We ran r2SCAN on the (11-20) surface of NiAs-type TiSe [P63/mmc] (5.0 Å film) and found that its density of states within about 0.2 eV of the Fermi energy is 0.937 states/eV per atom.

When a neutral Bi-on-Zr antisite in Hf3Zr3ZnBi2 [P31m] (27-atom cell) is calculated with r2SCAN+SOC, the density of states within about 0.4 eV of the Fermi energy is 0.629 states/eV per atom.

When Ag2S2SeTe [Cmc21] is calculated with PET-OMAD-S (machine-learned potential), the compression modulus is 41 GPa.

We ran PBEsol on indium(I) sulfide [P31m] and found that its enthalpy of formation is -0.31 eV per atom.

When neutral Ge on the Ni site (Ge_{Ni}) (next to 1 Ge, 4 Ni and 5 Si) in GeNi3Si2 [P21/m] (supercell size: 24 atoms) is calculated with PBEsol, the density of states within about 0.4 eV of the Fermi energy is 0.423 states/eV per atom.

We ran LDA on a Co atom occupying a Pt lattice site (Co_{Pt}) in Ag2PtSr5 [P-1] (substituted fraction x = 1/4) and found that its density of states within about 0.4 eV of the Fermi energy is 0.696 states/eV per atom.

We ran PBEsol on a neutral Pt-on-Hf antisite in Hf3PtAl3Ge2 [P31m] (27-atom cell, from the pure elements) and found that its formation enthalpy is 0.77 eV.

We ran HSE06 on the (1 0 0) facet of ClKMoO5P [P4/nmm] (9.7 Å slab) and found that its ionization energy is 6.48 eV.

When La3NZn [R-3c] is calculated with PBEsol, the density of states within about 0.2 eV of the Fermi energy is 0.618 states/eV per atom.

We ran r2SCAN+D3(BJ) on Au2SeCl2 [P-1] and found that its lattice parameter a is 3.664 Å, its cell length b is 7.231 Å and its lattice constant c is 9.149 Å.

We ran r2SCAN on the (1 0 0) facet of CaCuGa2Pd [I-4m2] (4.2 Å slab) and found that its density of states within about 0.2 eV of the Fermi energy is 0.536 states/eV per atom.

When CaF8Mg3 [Pm-3m] is calculated with HLE16, the orientationally averaged effective hole mass (harmonic average) is 2.297 m_e.